Calculated properties

According to DFT-r2SCAN, Sn2CSi5 (Cmm2) (-2.25% [010] uniaxial strain) has a longest Sn–X distance (X = first-shell neighbor) of 2.543 angstrom and a mean transverse strain ε_trans of 0.515 %.
According to DFT-PBEsol, SnGeO4 (Cmmm) ((001) biaxial strain, ε = +2%) has a longest Sn–X distance (X = first-shell neighbor) of 2.125 angstrom and a relative change in the (001) interplanar spacing of -1.277 %.
At the rev-vdW-DF2 level, PtP2SnSe6 (C2) (-0.5% uniaxial strain along [001]) shows a longest Sn–X distance (X = first-shell neighbor) of 3.270 angstrom and a mean transverse strain ε_trans of 0.076 %.
According to DFT-PBEsol, CoAuSn8 (C222) (-2% uniaxial strain along [100]) has a longest Sn–X distance (X = first-shell neighbor) of 3.216 angstrom and a mean transverse strain ε_trans of 0.594 %.
At the DFT-PBEsol level, SnSi3O8 (C2) ((001) biaxial strain, ε = -3.6%) shows a longest Sn–X distance (X = first-shell neighbor) of 1.955 angstrom and a relative change in the (001) interplanar spacing of 0.196 %.
At the DFT-PBEsol level, PbSnS2 (Cm) ((010) biaxial strain, ε = -3%) shows a longest Sn–X distance (X = first-shell neighbor) of 2.887 angstrom and a relative change in the (010) interplanar spacing of 2.480 %.
At the DFT-r2SCAN level, Cu2CdSnO4 (C2/m) ((001) biaxial strain, ε = -0.75%) shows a longest Sn–X distance (X = first-shell neighbor) of 2.113 angstrom and a relative change in the (001) interplanar spacing of 0.818 %.
According to DFT-PBEsol, SnSiO4 (C2) (-0.75% [010] uniaxial strain) has a longest Sn–X distance (X = first-shell neighbor) of 1.945 angstrom and a mean transverse strain ε_trans of 0.231 %.
At the DFT-PBEsol level, Pt3Zn3Sn2 (Pmm2) ((010) biaxial strain, ε = +1%) shows a longest Sn–X distance (X = first-shell neighbor) of 3.300 angstrom and a relative change in the (010) interplanar spacing of -1.118 %.
At the DFT-PBEsol level, TiSnSe4 (Imma) ((001) biaxial strain, ε = -0.75%) shows a longest Sn–X distance (X = first-shell neighbor) of 2.757 angstrom and a relative change in the (001) interplanar spacing of 0.625 %.
According to DFT-PBEsol, PtSn4 (Ccce) ((001) biaxial strain, ε = -2%) has a longest Sn–X distance (X = first-shell neighbor) of 2.981 angstrom and a relative change in the (001) interplanar spacing of 1.300 %.
At the DFT-r2SCAN level, Sn6SiC5 (Cm) (at a pressure of 6 GPa) shows a longest Sn–X distance (X = first-shell neighbor) of 3.732 angstrom and a dilatation ΔV/V of -12.17 %.
At the rev-vdW-DF2 level, SnGeO2 (Cmc21) (at a pressure of 2 GPa) shows a longest Sn–X distance (X = first-shell neighbor) of 2.439 angstrom and a dilatation ΔV/V of -6.002 %.
According to DFT-PBEsol, SnGe (Pmma) (+1.6% [100] uniaxial strain) has a longest Sn–X distance (X = first-shell neighbor) of 2.785 angstrom and a mean transverse strain ε_trans of -0.417 %.
At the DFT-PBEsol level, Sn3Ge3N8 (Pm) ((001) biaxial strain, ε = -0.75%) shows a longest Sn–X distance (X = first-shell neighbor) of 2.105 angstrom and a relative change in the (001) interplanar spacing of 0.562 %.
At the DFT-PBEsol level, CuIn2Sn2 (C2/c) (-1.5% uniaxial strain along [010]) shows a longest Sn–X distance (X = first-shell neighbor) of 3.245 angstrom.
According to DFT-PBEsol, Sn8STe7 (Pmmm) (-1% biaxial strain in the (100) plane) has a longest Sn–X distance (X = first-shell neighbor) of 3.252 angstrom and a relative change in the (100) interplanar spacing of 0.708 %.
According to DFT-PBEsol, PdNi3Sn4 (Pm) ((100) biaxial strain, ε = +2%) has a longest Sn–X distance (X = first-shell neighbor) of 2.800 angstrom and a relative change in the (100) interplanar spacing of -2.732 %.
According to PBE+D3(BJ), Sn5O6 (P21/c) (-2% [001] uniaxial strain) has a longest Sn–X distance (X = first-shell neighbor) of 2.156 angstrom and a mean transverse strain ε_trans of 0.874 %.
At the DFT-PBEsol level, Sn9Si7 (Cmm2) ((001) biaxial strain, ε = +0.8%) shows a longest Sn–X distance (X = first-shell neighbor) of 2.781 angstrom and a relative change in the (001) interplanar spacing of -0.749 %.
At the DFT-r2SCAN level, SnSi11 (C222) ((001) biaxial strain, ε = -0.8%) shows a longest Sn–X distance (X = first-shell neighbor) of 2.833 angstrom and a relative change in the (001) interplanar spacing of 0.381 %.
At the DFT-PBEsol level, CdZnSnO4 (Pmma) (+3% [001] uniaxial strain) shows a longest Sn–X distance (X = first-shell neighbor) of 2.142 angstrom and a mean transverse strain ε_trans of -1.025 %.
At the DFT-PBE level, La2PtAlSn2 (Imm2) (+2.4% biaxial strain in the (001) plane) shows a longest Sn–X distance (X = first-shell neighbor) of 2.658 angstrom and a relative change in the (001) interplanar spacing of -1.759 %.
At the DFT-PBEsol level, GeSn3Si2N8 (C2) ((001) biaxial strain, ε = -1.5%) shows a longest Sn–X distance (X = first-shell neighbor) of 2.072 angstrom and a relative change in the (001) interplanar spacing of 0.678 %.
According to DFT-PBEsol, CaPtCdSn (Amm2) ((010) biaxial strain, ε = -3%) has a longest Sn–X distance (X = first-shell neighbor) of 3.469 angstrom and a relative change in the (010) interplanar spacing of 2.668 %.
According to DFT (LDA), ZrSnHf2Si2O12 (C2) (-3% uniaxial strain along [010]) has a longest Sn–X distance (X = first-shell neighbor) of 1.916 angstrom and a mean transverse strain ε_trans of 1.351 %.
At the DFT-PBE level, Rb2SnO2 (P212121) ((001) biaxial strain, ε = -1%) shows a longest Sn–X distance (X = first-shell neighbor) of 2.114 angstrom and a relative change in the (001) interplanar spacing of 0.299 %.
According to DFT-r2SCAN, ZrTiSn2S8 (C2/m) ((001) biaxial strain, ε = -2.4%) has a longest Sn–X distance (X = first-shell neighbor) of 2.594 angstrom and a relative change in the (001) interplanar spacing of 1.052 %.
At the r²SCAN+rVV10 level, Sn2Ge2SSe3 (Pm) (at a pressure of 1.5 GPa) shows a longest Sn–X distance (X = first-shell neighbor) of 2.750 angstrom and a dilatation ΔV/V of -4.535 %.
According to rVV10, alpha-tin monosulfide ((100) biaxial strain, ε = -2.4%) has a longest Sn–X distance (X = first-shell neighbor) of 2.697 angstrom and a relative change in the (100) interplanar spacing of 1.508 %.
According to DFT-PBE, CuSn4 (Ccce) (+1% biaxial strain in the (001) plane) has a longest Sn–X distance (X = first-shell neighbor) of 3.386 angstrom and a relative change in the (001) interplanar spacing of -0.722 %.
At the rev-vdW-DF2 level, β-tin selenide (-0.8% [001] uniaxial strain) shows a longest Sn–X distance (X = first-shell neighbor) of 3.019 angstrom and a mean transverse strain ε_trans of 0.228 %.